Computed values

- orthorhombic CeRuGeH2 in Cmcm: r2SCAN magnetic moment on the cerium atom 0.77 μB
- RbCeCu2F8 in I422: r2SCAN+U magnetic moment on the cerium atom -0.80 μB, magnetic moment on the copper atom 0.71 μB, magnetic moment on the fluorine atom 0.05 μB
- rhombohedral Na3Mn3VSe8 in R-3m: r2SCAN magnetic moment on the manganese atom 3.83 μB, magnetic moment on the vanadium atom 1.75 μB
- cubic U4Re7Si6 in Im-3m: r2SCAN magnetic moment on the uranium atom 0.75 μB